First-principles data

When Mg substituting for Bi in Ba2Bi2O2Se3 [C2/m] (1 in 6) is calculated with HSE06, the calculated max. energy gap near E_F is 2.170 eV and the calculated energy gap between occupied and unoccupied states is 0.000 eV.

We ran r2SCAN on Zn_Cu (next to 3 Ag and 9 Cu) in rhombohedral Ag3Cu2 [R-3m] (1 in 16) and found that its a-axis length is 2.809 Å, its c-axis length is 66.57 Å, its mean dopant-site bond length (CN = 12) is 2.716 Å and its per-atom volume change ΔV/V_0 is 0.327 %.

We ran LDA on neutral V_Ni in cubic TiFeNiAl [F-43m] (32-atom cell) (remark: doubtful: the cell, or its vacuum, may be too small for this result) and found that its largest single-site spin moment (m_max) is 0.196 Bohr magnetons.

We ran r2SCAN+rVV10 on a sheet of PtSnMoS6 [P312] (1 layer) and found that its energy of cleavage is 0.3 J m-2.

We ran r2SCAN+rVV10 on tetragonal ordered ZnS0.4Te0.6 [I-4m2] and found that its heat of formation is -0.7 eV/atom.

When a tetragonal HfGeS(100) slab [P4/nmm] (9.0 Å film) is calculated with r2SCAN, the workfunction is 4.5 eV.

We ran r2SCAN on rhombohedral MgHfN2 [R-3m] (remark: doubtful: it includes the strain energy of another functional's geometry) and found that its heat of formation is -1.8 eV/atom.

We ran WC on monoclinic MgIn2S2Te2 [C2] (remark: doubtful) and found that its hole conductivity effective mass (directional harmonic mean) is 0.402 m_0.